DFT results

crystal  symmetry  case  theory  remark  ¹⁷O isotropic hyperfine coupling constant [MHz]  anisotropic ¹⁷O hyperfine coupling constant b (A∥ = a + 2b) [MHz]  oxygen-17 quadrupole coupling constant (QCC) [MHz]  Voronoi spin population of the atom [electrons]
monoclinic HfO2  P21/c  Ca on Hf's site next to W on Hf's site, charge +1, spin 1/2, about C1 symmetry, nucleus: O with 3 Hf at 2.04 to 2.16 Å, 2.61 Å from the atom with the most spin  DD-PBE0 on HSE06 geometries  this charge is never the stable one  -15.4  -16.7  -1.69  0.098